DFT results

RPBE on rescaled rev-vdW-DF2 geometries run on Si-terminated C49-TiSi2(021) surface with one Si atom 0.3 Å below it replaced by Pt, axis setting a < c < b (remark: the same calculation in rev-vdW-DF2 missed its lab check on pure metals; the real surface would probably be partly covered by its own adatoms) finished: substitution energy of Pt for Si relative to bulk Pt and bulk Si = -0.63 eV, seg. energy (ref. like site at depth 5.1 Å, negative favors this site) = -0.31 eV